Simulation summary

compound	system	functional	remark	log10 of the rate constant of the forward reaction in s⁻¹ at 200 °C	log10 of the rate constant of the forward reaction in s⁻¹ at 300 °C	log10 of the rate constant of the forward reaction in s⁻¹ at 400 °C	log10 γ (reaction probability per gas-phase collision with the surface, no blocking by the layer, 300 °C)
MoO2I2(ads) → MoO2I(ads) + I(ads) on Mo(110) at a CH3 precoverage of 7.1 nm⁻²	periodic surface cell of 1.12 square nanometres	harmonic transition-state theory on RPBE//rev-vdW-DF2	the barrier may be too high, as the path starts above the reactants' lowest state; the saddle has no imaginary mode on a rigid slab; DFT didn't follow the whole path; may be too fast, as any rise to the separated fragments isn't counted	2.8	4.4	5.5	-10.8